Crystal, Space group, Case, Method, Configurational energy relative to the ordered C2 structure containing 71% unlike pairs [meV atom⁻¹]
Al2GaInN6Sc2, C2, "C2-ordered, unlike-pair fraction 57%", GGA-PBEsol, -8.632